Calculated properties

With DFT (r2SCAN), we obtain for FeTiTaO6 (space group P42nm) (start: r²SCAN) an Eg (r2SCAN starting point of G0W0) of 1.84 eV.
Calculations on iron cobaltite (space group Imma) (start: r²SCAN) with DFT (r2SCAN) yield an Eg (r2SCAN starting point of G0W0) of 0.19 eV.
With DFT (r2SCAN), we obtain for CaLa2CoO6 (space group R-3) (start: r²SCAN) an Eg (r2SCAN starting point of G0W0) of 0.74 eV.